Calculated properties

Formula	Symmetry	Case	Method	Remark	Result
monoclinic lead mercury tin sulfide Pb₂HgSn₃S₆	C2/m	-	GGA-PBEsol	-	heat of formation -0.43 eV per atom
GaSc3InN5	Imm2	-	PET-OMAD-S (machine-learned potential)	-	GH 109.4 GPa; Young's modulus E in the Hill approximation 277.0 GPa; Poisson's ratio νH in the Hill approximation 0.267; longitudinal sound velocity vl (polycrystalline) 7.688 km/s; transverse sound velocity vt of the polycrystalline aggregate 4.337 km/s; θD from the mean sound velocity 643.5 K
Cd8S2Te5Se	P1	-	r²SCAN	-	electron band mass 0.11 m₀
BaSr2NiO4	C2/c	at 5 GPa	r²SCAN	without LO-TO splitting	ω_max(Γ) 658 1/cm
chalcopyrite Ga₀.₅Al₀.₅N	-	-	r²SCAN	-	lowest Γ-point phonon frequency excluding acoustic modes (imaginary reported as negative) 218.0 1/cm; mean phonon thermal conductivity κph at a temperature of 300 K 97.23 W/m·K; phonon thermal conductivity perpendicular to the c-axis at room temperature 95.72 W/m·K; lattice thermal conductivity (κxx + κyy + κzz)/3 at room temperature with one isotope per element 102.4 W/m·K
cubic strontium tin fluoride SrSnF₆	Fm3̄m	-	GGA-PBEsol	-	GH 18.78 GPa; Young's modulus E in the Hill approximation 50.67 GPa; elastic modulus C11 140.2 GPa; elastic modulus C12 13.80 GPa; elastic modulus C44 5.66 GPa
orthorhombic ordered In₀.₅Al₀.₅P₀.₅As₀.₅	Pmm2	-	r²SCAN	-	incompressibility 73 GPa
orthorhombic Ta-Ag compound TaAg₂	Cmcm	-	SevenNet-0 (machine-learned potential)	-	incompressibility 123 GPa
Fe5Ga	Cmmm	-	GGA-PBEsol	-	magnetic moment per atom 1.78 μ_B/atom
tetragonal Fe-Al compound Fe₄Al₃	I4/mmm	-	PET-OMat-S (machine-learned potential)	without LO-TO splitting	ω_max(Γ) 368 1/cm
WIn2AsO8	Cmmm	-	PET-MAD-S 1.6 (machine-learned potential)	-	lowest Γ-point phonon frequency excluding acoustic modes (imaginary reported as negative) -215.3 1/cm
L12 HfPt3	Pm-3m	-	optB86b-vdW	-	DOS within ~0.4 eV of EF 0.142 states/eV per atom